Computed values

HSE06-D3//r2SCAN+rVV10 predicts that BH3 adsorbed on hydroxylated α-Al2O3(0001), with 15.3 bridging OH per nm² (coverage 0.73 per nm², intact) (remark: not checked against measurements; counts from the monomer, though the vapour can be largely dimers) has an adsorption energy, defined as E(adsorbate/surface) − E(surface) − E(free adsorbate) of -1.74 eV. rev-vdW-DF2 gives the H$_{2}$ adsorbate on Rh(111) precovered with acetylacetonate (acac) at an areal density of 1.3 nm⁻² (1.57 nm² cell, acac: acetylacetonate) (remark: this method missed its lab check on clean surfaces; it may split as it lands) an energy of adsorption (negative = exothermic) of -0.46 eV. RPBE-D3//r2SCAN+rVV10 predicts that the H$_{2}$S adsorption complex on OH-covered amorphous HfO$_{2}$, with 6.7 OH groups/nm² (coverage 0.84 × 10¹⁴ cm⁻², molecular state) (remark: not checked against measurements; one small patch, and a learned potential made the glass) has an adsorption energy, defined as E(adsorbate/surface) − E(surface) − E(free adsorbate) of -0.56 eV. rev-vdW-DF2//r2SCAN+rVV10 gives HexSH adsorbed on diamond(100)-(2×1), with one H on each dimer atom (coverage 0.99 per nm², intact) (remark: not checked against measurements) an adsorption energy, defined as E(adsorbate/surface) − E(surface) − E(free adsorbate) of -0.53 eV. r2SCAN+rVV10 gives MeSH adsorbed on bare C54-TiSi2(001) (coverage 0.64 × 10¹⁴ cm⁻², molecular state) (remark: not checked against measurements; the thin slab distorts; the surface is metastable, as it has a lower form) an adsorption energy, defined as E(adsorbate/surface) − E(surface) − E(free adsorbate) of -1.17 eV. RPBE-D3//r2SCAN+rVV10 predicts that hexafluorobutadiene adsorbed on α-cristobalite SiO2(101) with 4.9 Si-CH3 per nm² (coverage 0.61 × 10¹⁴ cm⁻², molecular state) (remark: not checked against measurements; at best metastable, as a reacted form is lower in r2SCAN+rVV10) has an adsorption energy, defined as E(adsorbate/surface) − E(surface) − E(free adsorbate) of -0.26 eV. rev-vdW-DF2 gives CH$_{3}$I_ads on molybdenum (111) (remark: this method missed its lab check) an energy of adsorption (negative = exothermic) of -1.15 eV and a formation energy referenced to gas-phase CH$_{4}$, HI and H$_{2}$ of -0.49 eV. rev-vdW-DF2 gives SiH(CH$_{3}$)$_{3}$_ads on iridium (111) (remark: this method missed its lab check) an energy of adsorption (negative = exothermic) of -0.43 eV and a formation energy referenced to gas-phase CH$_{4}$, SiH$_{4}$ and H$_{2}$ of 0.25 eV.